Calculated properties

crystal & symmetry & experimental value & method & remark & result \\
\hline
IrSb3 & Im-3 & bulk modulus 105 GPa (skutterudite, powder, 298 K, Birch fit below 10 GPa, B0' fixed at 6, high-pressure XRD) & r2SCAN & - & bandgap pressure coefficient α$_P$ 38.7 meV/GPa; calculated volume deformation potential of the band gap a$_V$ -4.20 eV; calculated derivative of the smallest direct gap with respect to ln V -4.20 eV; hydrostatic bulk modulus 108 GPa \\
calcium vanadium fluoride (CaV$_2$F$_{12}$) & P$\bar{1}$, #2 & - & r²SCAN+rVV10 & - & bandgap pressure coefficient α$_P$ -28.8 meV/GPa; calculated volume deformation potential of the band gap a$_V$ 0.50 eV; calculated derivative of the smallest direct gap with respect to ln V 0.58 eV; hydrostatic bulk modulus 17.5 GPa \\
Sb(TeO$_3$)Cl & Pnma, #62 & - & r²SCAN+rVV10 & - & bandgap pressure coefficient α$_P$ 20.1 meV/GPa; calculated volume deformation potential of the band gap a$_V$ -0.69 eV; calculated derivative of the smallest direct gap with respect to ln V 0.54 eV; hydrostatic bulk modulus 34.3 GPa \\
indium aluminum telluride (InAl$_3$Te$_4$) & P6$_3$mc, #186 & - & r²SCAN+rVV10 & - & bandgap pressure coefficient α$_P$ -189 meV/GPa; calculated volume deformation potential of the band gap a$_V$ 4.15 eV; calculated derivative of the smallest direct gap with respect to ln V -0.10 eV; hydrostatic bulk modulus 21.9 GPa \\
CrSeS & P$\bar{3}$m1, #164 & - & r²SCAN+rVV10 & - & bandgap pressure coefficient α$_P$ -85.0 meV/GPa; calculated volume deformation potential of the band gap a$_V$ 2.58 eV; calculated derivative of the smallest direct gap with respect to ln V 0.29 eV; d ln M/d ln V 0.68; hydrostatic bulk modulus 30.3 GPa \\
barium cerium niobium oxide (Ba$_2$CeNbO$_6$) & C2/m, #12 & - & r²SCAN+U & - & bandgap pressure coefficient α$_P$ -37.2 meV/GPa; calculated volume deformation potential of the band gap a$_V$ 4.88 eV; calculated derivative of the smallest direct gap with respect to ln V 4.83 eV; d ln M/d ln V 0.04; hydrostatic bulk modulus 131 GPa \\
LaRhTe & F-43m & - & r²SCAN+rVV10 & - & bandgap pressure coefficient α$_P$ 0.5 meV/GPa; calculated volume deformation potential of the band gap a$_V$ -0.05 eV; hydrostatic bulk modulus 96.7 GPa \\
AgC$_6$F$_5$ & Cmcm, #63 & - & r²SCAN+rVV10 & - & bandgap pressure coefficient α$_P$ -48.3 meV/GPa; calculated volume deformation potential of the band gap a$_V$ 0.98 eV; calculated derivative of the smallest direct gap with respect to ln V 0.15 eV; hydrostatic bulk modulus 20.3 GPa \\
NdCuOTe & P4/nmm, #129 & - & r2SCAN & 4f levels left out & bandgap pressure coefficient α$_P$ 23.3 meV/GPa; calculated volume deformation potential of the band gap a$_V$ -1.73 eV; calculated derivative of the smallest direct gap with respect to ln V 2.10 eV; hydrostatic bulk modulus 74.5 GPa \\
BaBiSe2F & P4/nmm & - & r²SCAN+rVV10 & - & bandgap pressure coefficient α$_P$ -35.9 meV/GPa; calculated volume deformation potential of the band gap a$_V$ 1.75 eV; calculated derivative of the smallest direct gap with respect to ln V 1.68 eV; hydrostatic bulk modulus 48.8 GPa \\
CoS$_6$F$_2$ & P$\bar{1}$, #2 & - & r²SCAN+rVV10 & - & bandgap pressure coefficient α$_P$ -116 meV/GPa; calculated volume deformation potential of the band gap a$_V$ 2.39 eV; calculated derivative of the smallest direct gap with respect to ln V 2.48 eV; d ln M/d ln V 0.09; hydrostatic bulk modulus 20.6 GPa \\
C12H6KN4O2S & P21/m & - & r²SCAN+rVV10 & - & bandgap pressure coefficient α$_P$ -122 meV/GPa; calculated volume deformation potential of the band gap a$_V$ 1.80 eV; calculated derivative of the smallest direct gap with respect to ln V 0.55 eV; d ln M/d ln V 0.03; hydrostatic bulk modulus 14.8 GPa \\